Computed values

| Formula | Space group | Case | experiment | Method | Remark | Result |
|---|---|---|---|---|---|---|
| Ta3Se5S | - | sheet | - | DFT (PBE) | - | calculated band gap 0.0 eV |
| (11$\bar{2}$0)-oriented Cd$_{2}$HgS$_{2}$Se surface | P3m1 | 4.3 Å thick film | - | DFT (PBE) | - | electron affinity 4.1 eV |
| (1 1 0)-oriented L10 PtZn surface | P4/mmm | 6.1 Å thick film | - | DFT (PBE) | - | work function 4.7 eV |
| MgSnCdZnO$_{4}$ | Pmmm | - | - | DFT (PBEsol) | doubtful: the cell and its end members may not have kept one structure | energy of mixing from Mg2CdZnO4 and Sn2CdZnO4 in the P4/mmm structure 58.03 meV/atom |
| Mg$_{2}$H$_{2}$O$_{3}$ | P$\bar{3}$m1 | - | - | PBE0@PBE | - | calculated smallest direct gap 6.591 eV |
| Al2SeS | P63mc | sheet, 1 layer | - | PBE+D3 | doubtful: it includes the strain energy of another functional's geometry | formation energy -0.8 eV per atom |
| In$_{3}$AlPAs$_{3}$ | P3m1 | Sn atom occupying an In lattice site (site 3 of 3), 1 of 12 replaced | - | PET-MAD-S 1.6 (machine-learned potential) | - | substitution energy 0.7 eV |
| Li2SiO3 | Cmc21 | neutral O interstitial, 48-atom cell, from the pure elements | - | DFT (LDA) | - | formation energy 1.6 eV |
| PdTeSe | P2$_{1}$3 | - | - | DFT (PBEsol) | - | formation energy -0.3 eV per atom |
| In2GaAlSb4 | Cm | (010) surface, 9.1 Å film | - | PET-OMat-S (machine-learned potential) | - | surface energy 0.4 J/m² |
| RuFeBr$_{6}$ | R3 | two-dimensional structure, thickness of 2 layers | - | DFT (LDA) | - | work function 5.9 eV |
| Pt$_{5}$TlSi | P4/mmm | Pb atom occupying a Tl lattice site, at a (001) biaxial strain of +2.25% (ordered structure's axes), site fraction 1/4 | - | revTPSS | doubtful | density of states within about 0.4 eV of the Fermi level 0.394 states/eV per atom |
| Al$_{4}$As$_{3}$Sb | R3m | neutral missing Al atom (site 3 of 4), 32-site supercell | - | DFT (PBE) | - | mean outward shift of the defect site's first shell of neighbours -0.258 Å; largest shift of a host atom 0.320 Å |
| defect chalcopyrite ZnIn$_{2}$Se$_{4}$ | - | Pb atom occupying an In lattice site (site 2 of 2), biaxial ε$_{∥}$ = -1% on (001), doping level 1/10 | - | DFT (PBEsol) | - | lattice constant a 5.619 Å; lattice constant c 11.73 Å; mean distance from the doped site to its 4 nearest neighbours 2.794 Å; change in volume per atom 0.968 % |
| LaGaO$_{3}$ | Imma | neutral antisite Ga on the La sublattice, 30-site supercell | undoped LaGaO3 (orthorhombic perovskite, Pnma): band gap = 4.4 eV | HSE06@PBE | - | calculated widest gap near the Fermi level 4.101 eV; calculated gap between filled and empty levels 4.101 eV |
| (11$\bar{2}$0)-oriented NaSn$_{2}$As$_{2}$ surface | R$\bar{3}$m | 8.1 Å thick film | - | DFT (PBE) | - | surface energy 0.5 J/m² |
| (1 1 0)-oriented TiNiGe$_{2}$ surface | Pmn2$_{1}$ | 9.8 Å thick film | - | DFT (r2SCAN) | - | density of states within about 0.2 eV of the Fermi level 0.578 states/eV per atom |
| (0 0 1)-oriented Cu surface | Fm$\bar{3}$m | 3.6 Å thick film | - | DFT (PBEsol) | - | mean distance to the nearest neighbour 2.468 Å; distance between the film's outermost nuclei 1.699 Å; shortest distance between two atoms 2.468 Å |
| Hf$_{5}$CN$_{4}$ | R$\bar{3}$m | neutral missing Hf atom (site 3 of 3), 30-site supercell | - | DFT (PBE) | - | mean outward shift of the defect site's first shell of neighbours 0.098 Å; largest shift of a host atom 0.117 Å |
| RbBr | - | (001)-oriented film, ≈10 Å thick, Rb → Cs substitution at the outermost Rb sites | - | rSCAN | - | ionization potential 5.7 eV |
| (11$\bar{2}$0)-oriented trigonal LiNbO$_{3}$ surface | - | 5.1 Å thick film | LiNbO3 (R3c): electron affinity = 1.5 eV | HSE06@PBE | - | electron affinity 2.0 eV |
| (0001)-oriented Li$_{3}$Al$_{2}$ surface | R$\bar{3}$m | 9.4 Å thick film | - | DFT (PBE) | - | calculated band gap 0.0 eV |
| MgZnO$_{2}$ | R$\bar{3}$m | neutral missing Zn atom, pure-element reservoirs, 28-atom supercell | - | MACE-MPA-0+D3(BJ) (machine-learned potential) | - | formation energy 4.0 eV |
| Al3InGa2N6 | P1 | Mn substituting for Al (site 2 of 3), 1 in 9 | - | HSEsol | doubtful | calculated widest gap near the Fermi level 1.612 eV |
| InGa$_{3}$Se$_{3}$S | P3m1 | I atom occupying a Se lattice site (site 1 of 3), 1 of 12 replaced | - | PBE+D3(BJ) | - | lattice constant a 3.828 Å; lattice constant c 16.08 Å; mean distance from the doped site to its 3 nearest neighbours 2.783 Å; change in volume per atom 1.529 % |
| In$_{2}$Ga$_{3}$N$_{5}$ | C2 | - | - | DFT (r2SCAN) | - | volume 13 Å³ per atom |
| (0 0 1)-oriented InBi surface | P4/nmm | 14.6 Å thick film | - | DFT (PBEsol) | - | work function 4.4 eV |
| In$_{3}$PAsSb | Imm2 | - | - | SevenNet-0 (machine-learned potential) | - | formation energy -0.2 eV per atom |
| H-phase Ti$_{2}$AlC | - | - | a = 3.058, c = 13.649 Å (polycrystal) | DFT (PBE) | - | lattice constant a 3.066 Å; lattice constant c 13.74 Å |
| Cu2SiO4 | I41/amd | - | - | vdW-DF-cx | doubtful | volume 10 Å³ per atom |
| Al$_{2}$Au | I4/mcm | neutral missing Al atom, 24-site supercell | - | DFT (PBEsol) | - | mean outward shift of the defect site's first shell of neighbours 0.154 Å; largest shift of a host atom 0.612 Å |
| β-Ge$_{3}$N$_{4}$ | P6$_{3}$/m | - | - | B3LYP | - | calculated widest gap near the Fermi level 4.083 eV; calculated gap between filled and empty levels 4.083 eV |